Computed values

We ran GGA-PBEsol on perovskite-phase SrTiO₃ ((111) film at -2% biaxial strain, space group P-1) (remark: not checked against measurements) and found that its wavenumber of the lowest-lying optic mode at the Brillouin-zone centre (20-atom cell, no LO–TO splitting) is 42 cm⁻¹ and its highest Γ-point optical phonon frequency (20-atom cell, without LO-TO splitting) is 845 cm⁻¹.
When the Ruddlesden-Popper phase Sr₅Ti₄O₁₃ ((001) film at +1% biaxial strain, space group Cmc21) is calculated with GGA-PBEsol (remark: not checked against measurements; its symmetry isn't settled), the wavenumber of the lowest-lying optic mode at the Brillouin-zone centre (44-atom cell, no LO–TO splitting) is 20 cm⁻¹ and the highest Γ-point optical phonon frequency (44-atom cell, without LO-TO splitting) is 811 cm⁻¹.
We ran GGA-PBEsol on the Ruddlesden-Popper phase Ca₄Hf₃O₁₀ (stress-free, space group P21/c) (remark: not checked against measurements; the Ruddlesden-Popper cell can't hold tilts that may lower it) and found that its wavenumber of the lowest-lying optic mode at the Brillouin-zone centre (34-atom cell, no LO–TO splitting) is 64 cm⁻¹ and its highest Γ-point optical phonon frequency (34-atom cell, without LO-TO splitting) is 779 cm⁻¹.
We ran GGA-PBEsol on perovskite-phase CaTiO₃ with 1 aluminum and 1 tantalum co-substituted for titanium in every 8 formula units (lowest arrangement found, stress-free, space group P-1) (remark: not checked against measurements) and found that its wavenumber of the lowest-lying optic mode at the Brillouin-zone centre (40-atom cell, no LO–TO splitting) is 50 cm⁻¹ and its highest Γ-point optical phonon frequency (40-atom cell, without LO-TO splitting) is 841 cm⁻¹.
We ran GGA-PBEsol on rutile TiO₂ with 2 Al_Ti and 1 V_O per 8-f.u. cell (lowest arrangement found, (100) film at +2% biaxial strain, space group P1) (remark: not checked against measurements) and found that its wavenumber of the lowest-lying optic mode at the Brillouin-zone centre (23-atom cell, no LO–TO splitting) is 74 cm⁻¹ and its highest Γ-point optical phonon frequency (23-atom cell, without LO-TO splitting) is 837 cm⁻¹.
When perovskite SrTiO3 with 1 Ba for Sr in 8 formula units (stress-free, space group R3) is calculated with GGA-PBEsol (remark: not checked against measurements; its symmetry isn't settled), the wavenumber of the lowest-lying optic mode at the Brillouin-zone centre (40-atom cell, no LO–TO splitting) is 28 cm⁻¹ and the highest Γ-point optical phonon frequency (40-atom cell, without LO-TO splitting) is 820 cm⁻¹.
We ran GGA-PBEsol on r-TiO₂ (rutile phase) ((101) film strained 25% of the way to the lattice of RhO2, space group P21/c) (remark: not checked against measurements; its symmetry isn't settled) and found that its wavenumber of the lowest-lying optic mode at the Brillouin-zone centre (24-atom cell, no LO–TO splitting) is 7 cm⁻¹ and its highest Γ-point optical phonon frequency (24-atom cell, without LO-TO splitting) is 800 cm⁻¹.
We ran GGA-PBEsol on a perovskite cell of 4 SrTiO₃ units with co-substitution of 1 Sr by La and 1 Ti by Al (lowest arrangement found, (001) film at +3% biaxial strain, space group P1) (remark: not checked against measurements; for one orientation of the dopants) and found that its wavenumber of the lowest-lying optic mode at the Brillouin-zone centre (20-atom cell, no LO–TO splitting) is 44 cm⁻¹ and its highest Γ-point optical phonon frequency (20-atom cell, without LO-TO splitting) is 798 cm⁻¹.